Simulation summary

## cubic Pb2Ni2O7 (Fd-3m), ISPIN = 1
DFT (r2SCAN) results
ρ_calc: 8.82 g cm⁻³
cohesive energy of the solid: 4.06 eV atom⁻¹
N(E_F): 1.049 per eV per atom

## MgSc2WTe6 (P1)
r²SCAN+rVV10 results
ρ_calc: 6.14 g cm⁻³
formation energy ΔE_cp relative to the most competing phases: 47 meV/atom
cohesive energy of the solid: 4.28 eV atom⁻¹
N(E_F): 0.14 per eV per atom

## monoclinic FeIn2SiSe6 (C2)
r²SCAN+rVV10 results
ρ_calc: 4.94 g cm⁻³
formation energy ΔE_cp relative to the most competing phases: 36 meV/atom
cohesive energy of the solid: 3.66 eV atom⁻¹

## monoclinic Au4Bi2S (C2/m)
r²SCAN+rVV10 results
ρ_calc: 12.94 g cm⁻³
formation energy ΔE_cp relative to the most competing phases: 49 meV/atom
cohesive energy of the solid: 3.41 eV atom⁻¹
N(E_F): 0.27 per eV per atom